two-atom system of uncharged Hf and Pb in free space, most stable electronic state found, E = 0 for the dissociated atoms by scalar-relativistic PBE0 (remark: not checked against measurements; lacks spin-orbit coupling, which matters here) → potential energy of interaction with the atoms 2 Å apart 3.576 eV, potential energy of interaction with the atoms 2.2 Å apart 0.055 eV, potential energy of interaction with the atoms 2.4 Å apart -1.355 eV
silicon (100)-(2×1) surface with one NH2 group and one hydrogen atom per dimer and the groups lined up on one side of the row, band of the rock of CH3 bonded to Si (the highest in wavenumber of 3 such; 3 modes per cell) at the reacting site after the step N-H* + SiMe3(NMe2) → N-SiMe3* + HNMe2, 1.2 nm² per periodic cell by r2SCAN+rVV10 (remark: the product may have lower forms) → intensity-weighted centroid of the harmonic frequencies 848 cm⁻¹, harmonic vibrational frequency upon H-to-D isotopic substitution 737 cm⁻¹
wurtzite Zn0.67Mg0.33O with 2.08% uncompensated vacancies on the oxygen sublattice, zero stress, one Zn32Mg16O47 special quasirandom structure (SQS), single-domain by r2SCAN+rVV10 → piezoelectric tensor component e33 at fixed internal coordinates -0.49 C m⁻², internal-strain part of the piezoelectric stress constant e33 1.89 C m⁻², clamped-ion elastic stiffness C33 292 GPa
SiMe3(NMe2) adsorbed on hydroxylated monoclinic HfO2(001), with 7.6 bridging OH per nm², not dissociated, surface concentration 0.95E14 cm-2 by RPA+rSE@PBEsol//r2SCAN+rVV10 (remark: not checked against measurements) → binding energy to the surface (negative if bound) -0.93 eV
amorphous InGaZnO4 with 6.9 OH groups/nm², F atom (in F6Mo; bonded to Mo, and to In of the surface; one of 2 alike) of reacted MoF6 (turned into F6MoO (with O from the slab, on In and Zn)), 0.86 nm⁻² coverage by HSE06 ΔSCF on r2SCAN+rVV10 geometries (remark: its lab check passed, but had no case like this; one small patch, and a learned potential made the glass; the surface is metastable, as it has a lower form; other products may be lower) → F 1s core-electron binding energy (CEBE) from the adsorbate-free substrate's vacuum level on a scale anchored to one measured line 689.71 eV
gaseous dimethylcadmium (CdMe2), Cd atom (bonded to 2 C), isolated gas-phase molecule by PBEsol ΔSCF on r2SCAN+rVV10 geometries (remark: its lab check passed, but lacked some of these elements; its calibration, in a metal, may not carry over) → Cd 3d5/2 CEBE (vs. vacuum, calibrated to one measured line) 411.82 eV
gas-phase dissociation SiHMeCl2 → SiMeCl2 + H by CCSD(T)//ωB97X-D3(BJ) (remark: not checked against measurements) → BDE(0 K) 3.95 eV
wurtzite Al0.75Sc0.25N:Mg (12.5% of cation sites) with compensating N vacancies (4.17% of N sites), 0 GPa, one Al30Sc12Mg6N46 quasirandom supercell, lowest of the unconstrained ferroelectric switching paths found, 48 formula units by HSE06 on r2SCAN+rVV10 geometries → calculated energy band gap (at the transition state) 1.6 eV